DFT results

Within r2SCAN+rVV10, HfO$_2$ in the orthorhombic Pbcn structure with 37.5% Ge substitution on the cation sublattice (zero stress, one Hf$_{20}$Ge$_{12}$O$_{64}$ special quasirandom structure (SQS)) is found to have a cell volume per cation of 32.20 Å³.
Within r2SCAN, substitutional C on the O site in monoclinic gallium sesquioxide (on O bonded to 4 Ga at 2.01 Å on average, magnetization 1 μB per cell at charge -1 and 0 μB per cell at charge -2, not the lowest-energy form at charge -1) (remark: such energies were too low in their lab check) is found to have a vertical optical transition energy for electron ionization at q = -2 of 1.47 eV.
the gas-phase reaction GeMe3(CF3) → GeMe2(CF3) + Me was studied in a collision-limit estimate on ωB97M(2)//PBE0-D3(BJ) (remark: not checked against measurements), where its log10(k∞,max/s⁻¹) at 200 °C equals -19.5, its log10(k∞,max/s⁻¹) at 300 °C equals -12.8 and its log10(k∞,max/s⁻¹) at 400 °C equals -8.1.
Within r2SCAN ΔSCF on r2SCAN+rVV10 geometries, a C atom (in C8H25N4Zr; bonded to 3 H and N; one of 8 alike) of reacted Zr(NMe2)4 (turned into C8H25N4Zr (with H from the slab, on O)) on Si(100)-(2×1), with one OH and one H on each dimer, and every OH on the same side of the row (coverage 0.85 per nm²) (remark: not checked against measurements; other products may be lower) is found to have a C 1s core-level shift relative to C bonded to 3 H and N in gas-phase Zr(NMe2)4 of -0.82 eV, an initial-state contribution to the C 1s core-level shift relative to C bonded to 3 H and N in gas-phase Zr(NMe2)4 of 0.43 eV and a final-state (screening) part of the C 1s shift (relative to C bonded to 3 H and N in gaseous Zr(NMe2)4) of -1.25 eV.
ZrO$_2$ (polar orthorhombic, No. 29) doped with Sc and V on 6.25% and 6.25% of the cation sites respectively (zero stress, one Zr$_{28}$Sc$_2$V$_2$O$_{64}$ special quasirandom structure (SQS)) was studied in r2SCAN (remark: not checked against measurements), where its one third of the trace of the optical dielectric tensor equals 5.16.
Within HSE06, an O atom (bonded to 3 Al at 1.84 to 1.90 Å; 4.2 Å from the defect's centre; 5.3 Å into the amorphous Al2O3 from the interface at the N face (000-1) of GaN) at an O vacancy (charge +2; 4.8 Å into the amorphous Al2O3 from the interface at the Ga face (0001) of GaN) in a stack of Al$_2$O$_3$ on (0001)-oriented GaN (remark: one small model of the interface; the glass has partly ordered; includes a wider rearrangement of the stack) is found to have an O IAO charge (ground state) of -0.87 e.
Within rev-vdW-DF2, the reaction Ru(acac)* + O* → Ru(CH3C(O)CHC(CH2)O)* + OH* on Ru(10-11) (acac: acetylacetonate) (remark: this method puts whole depositions too far uphill; close to its periodic image, so may depend on the cell's size) is found to have a reaction energy at infinite separation of the adsorbed species of 0.03 eV.
Within r2SCAN+rVV10, MoCl$_5$ on mixed F/NH-terminated β-Si$_3$N$_4$(0001), 6.0 F and 6.0 NH per nm² (molecularly adsorbed at 0.67 per nm²) is found to have a Bader charge on the adsorbate (net, positive for electron loss) of 0.03 e, a VL shift upon adsorption of -0.22 eV and an absolute net spin population of the adsorbate from Hirshfeld analysis of 0.99 Bohr magnetons.
cleavage of fluorine from surface-bound SiF$_3$, with SiF$_2$ and F both staying adsorbed, on TaSi$_2$(10-12) terminated by silicon was studied in rev-vdW-DF2 (remark: not checked against measurements), where its reaction energy at infinite separation of the adsorbed species equals 0.42 eV.
Within ωB97M-V//ωB97X-D3(BJ), the gas-phase dissociative ionization e⁻ + Re(O)Me → ReO + CH3⁺ + 2 e⁻ (remark: not checked against measurements; a ground state's spin is unsure; lacks the spin-orbit correction) is found to have a reaction threshold energy from thermochemistry at 0 K of 12.90 eV.
A Cl atom (bonded to Zr, and to Zn of the surface) of intact adsorbed ZrCl4 on clean amorphous InGaZnO$_4$ surface (θ = 0.86 nm⁻²) was studied in HSE06 ΔSCF on r2SCAN+rVV10 geometries (remark: not checked against measurements; one small patch, and a learned potential made the glass), where its Cl 2p3/2 CLS vs. Zr-bonded Cl in gas-phase ZrCl$_4$ equals -0.99 eV.
Within B2GP-PLYP-D3(BJ)//ωB97X-D3(BJ), the gas-phase dissociative electron attachment e⁻ + ZnEt(NH2) → ZnEt + NH2⁻ (remark: not checked against measurements) is found to have a reaction threshold energy from thermochemistry at 0 K of 2.89 eV.
Vacancy-trapped oxygen in cubic cobalt metal in Fm-3m (ferromagnetic phase exposed to O$_2$ at 1 bar, equilibrated vacancy population, in the absence of compound formation) was studied in r2SCAN on rescaled RPBE geometries (remark: not checked against measurements; this functional tends to overestimate metals' moments), where its common logarithm of the equilibrium O-to-host atom ratio in solid solution at 100 °C equals -8.8, its common logarithm of the equilibrium O-to-host atom ratio in solid solution at 400 °C equals -6.5 and its common logarithm of the equilibrium O-to-host atom ratio in solid solution at 800 °C equals -5.4.
Within ωB97M-V//ωB97X-D3(BJ), the gas-phase dissociation ZrCpBr2⁻ → ZrBr2 + Cp⁻ (remark: not checked against measurements; a ground state's spin is unsure) is found to have an energy change on dissociation at 0 K of 4.15 eV.
Within r2SCAN+rVV10, an unsupported (112) nanosheet comprising 16 cationic layers of t-ZrO$_2$ (P42/nmc) (orientation given in the axes of a 3.6 × 3.6 × 5.2 Å cell, both faces clean) (remark: not checked against measurements) is found to have a tensile surface stress along the 5.08 Å in-plane lattice vector (compression negative) of -2.13 N/m, a surface stress perpendicular to the 5.08 Å cell edge (tensile positive) of 5.57 N/m and an unsigned shear surface stress along the cell's 5.08 Å side of 0.04 N/m.
the gas-phase reaction In(tBu)3 → In(tBu)2 + tBu was studied in a collision-limit estimate on PBE0-D3(BJ) (remark: not checked against measurements), where its log10(k∞,max/s⁻¹) at 200 °C equals 0.5, its log10(k∞,max/s⁻¹) at 300 °C equals 4.1 and its log10(k∞,max/s⁻¹) at 400 °C equals 6.6.
The Si vacancy in 4H-carborundum (4H polytype, charge -2, spin 1, on the quasi-cubic site of Si, about Cs symmetry, nucleus: C with 4 Si at 1.87 to 1.91 Å, 2.95 Å from the atom with the most spin, mean of 2 alike) was studied in r2SCAN on HSE06 geometries (remark: not fully relaxed; in a test radical the isotropic part was over 25% off the all-electron value), where its A$_{iso}$(¹³C) equals 10.5 MHz and its dipolar part of the ¹³C hyperfine interaction, (A∥ − A$_{iso}$)/2 equals 1.88 MHz.
Within r2SCAN+rVV10, H_N defect in a freestanding h-BN monolayer (remark: depends on the cell's size; not checked against measurements) is found to have a formation energy when neutral (from H2 gas and N2 gas) of 6.23 eV.
Within r2SCAN-D4//ωB97X-D3(BJ), gaseous RuMeF3 (name: trifluoro(methyl)ruthenium) (remark: not checked against measurements; a ground state's spin is unsure) is found to have a vertical ionization energy of 9.65 eV, a vertical electron affinity EA_v of 1.73 eV and an adiabatic electron affinity (AEA) of 2.96 eV.
the 180° wall between polar domains on the (10-10) plane of wurtzite ZnS (zigzag IDB*, +2% biaxial strain in the c-plane) was studied in LDA on r2SCAN+rVV10 geometries (remark: not checked against measurements), where its σ$_{DW}$ equals 150.9 mJ/m² and its Peierls barrier of the domain wall per unit area equals 239.2 mJ/m².
the gas-phase reaction Rh(CH2CHCHCH2)Cp → Rh(CH2CHCHCH2) + Cp was studied in optB88-vdW//PBE0-D3(BJ) (remark: not checked against measurements), where its molar reaction enthalpy at 298 K equals 420.3 kJ/mol.
Within PBEsol, the Σ75 (7-51)[11-2] symmetric tilt grain boundary in rock-salt TaC (remark: not checked against measurements; a lower structure may exist; may depend on the cell's size) is found to have a grain-boundary energy, γ$_{GB}$ of 2.506 J/m².
HfO$_2$ (Pca2₁) doped with Ce at 12.5% of the cation sublattice (at zero stress, single quasirandom Hf$_{28}$Ce$_4$O$_{64}$ supercell without domain walls, tensor axes: 1 long axis, 3 along P (P = 0 in fluorite)) was studied in r2SCAN+rVV10 (remark: not checked against measurements), where its e$_{33}$ equals -1.57 C/m², its e$_{31}$ equals -1.48 C/m², its e$_{32}$ equals -1.38 C/m², its e$_{15}$ equals -0.18 C/m² and its e$_{24}$ equals 0.64 C/m².
Within RPBE//rev-vdW-DF2, the reaction MoCl5* → MoCl4* + Cl* on Mo(110) precovered with 7.1 CH3 per nm² (1.12 nm² cell) (remark: the layer rearranges into a higher form than its reference, and a lower one may exist; the reactant is unbound in this method, so this means little) is found to have a forward activation barrier from the adsorbed reactant of 0.29 eV.
an overlayer of C$_6$H$_6$ on Si-terminated C49-TiSi$_2$(021) (a < c < b setting) (in-plane cell area 1.36 nm²) was studied in optB88-vdW//rev-vdW-DF2 (remark: not checked against measurements), where its mean adsorption energy (per adsorbate, negative for favorable adsorption) at a surface density of 0.7 nm⁻² equals -0.58 eV, its mean adsorption energy (per adsorbate, negative for favorable adsorption) at a surface density of 1.5 nm⁻² equals -0.60 eV, its mean adsorption energy (per adsorbate, negative for favorable adsorption) at a surface density of 2.2 nm⁻² equals -0.61 eV and its mean adsorption energy (per adsorbate, negative for favorable adsorption) at a surface density of 2.9 nm⁻² equals -0.63 eV.
Within r2SCAN, an O atom (bonded to 1 In and 2 Ga; 3.17 Å from the defect) at an O vacancy (charge 0; the missing O was bonded to 3 Ga; nearest metals Ga at 1.5 Å, Ga at 1.8 Å, Ga at 2.1 Å, Ga at 3.2 Å and Ga at 3.5 Å) in amorphous indium gallium oxide with an atomic In:Ga ratio of 1:5 (remark: such values missed their lab check; a learned potential made the glass) is found to have a ¹⁷O C_Q of 5.11 MHz and a quadrupolar asymmetry parameter η$_Q$ of 0.37.
Within optB88-vdW//rev-vdW-DF2, the surface reaction SiF$_2$I$_2$* → SiF$_2$I* + I* on the Ni-terminated δ-Ni$_2$Si(100) surface (axes b < a < c) (remark: the same calculation in rev-vdW-DF2 missed its lab check) is found to have a forward activation barrier from the adsorbed reactant of 0.28 eV and a transition-state level on the energy profile, with the gas-phase reactant as zero of -1.19 eV.
Within HSE06, an N vacancy near the interface of Si3N4 on the polar faces of GaN (5.3 Å into the amorphous Si3N4 from interface 2, the N face, (000-1), of GaN against Si3N4, at a site bonded to 3 Si) (remark: one site in one model; this method missed its lab check) is found to have an isotropic 29Si hyperfine parameter at the most spin-polarized atom in charge state +2 of -802.0 MHz.
A Ga atom (bonded to 4 O; 3.11 Å from the defect) at an O vacancy (charge +2; the missing O was bonded to 4 Zn; nearest metals Zn at 1.9 Å, Zn at 2.4 Å, Zn at 2.7 Å, Zn at 2.8 Å and Ga at 3.1 Å) in amorphous gallium zinc oxide with an atomic Ga:Zn ratio of 1:5 was studied in HSE06 on r2SCAN geometries (remark: such values missed their lab check; a learned potential made the glass; includes a lasting rearrangement of the glass), where its ⁷¹Ga quadrupolar coupling constant C_Q equals -18.1 MHz.
Within transition-state theory on optB88-vdW//r2SCAN+rVV10, MoCl5 adsorbed on a full inhibitor layer of aniline (bound by aniline + OH* → C6H6N* + H2O; 2.7 per nm²), less one molecule per cell, on amorphous TiO2 with 4.1 OH per nm² (1.46 nm² cell, gas at 10 Pa) (remark: not checked against measurements; one patch of a glass that a learned potential made; with estimated vibrations) is found to have a log10 θ$_{eq}$ of the intact molecule at 400 °C, neglecting reactions of -1.5.
An O atom (bonded to 1 In and 3 Zn; 3.82 Å from the defect) at an O vacancy holding two H (charge +2; as one H on metal and a hydroxyl; the missing O was bonded to 3 In and 1 Zn; nearest metals Zn at 2.1 Å, In at 2.1 Å, In at 2.2 Å, In at 2.7 Å and Zn at 2.8 Å) in amorphous indium zinc oxide with an atomic In:Zn ratio of 1:3 was studied in LAK on r2SCAN geometries (remark: such values missed their lab check; a learned potential made the glass), where its ¹⁷O C_Q equals 2.14 MHz.
Within ωB97M-V//ωB97X-D3(BJ), the product complex of the gas-phase abstraction MoOF4 + CH3 → MoOF3 + CH3F (doublet) (remark: not checked against measurements) is found to have an enthalpy change from the free reactants at 298 K of -115.4 kJ/mol.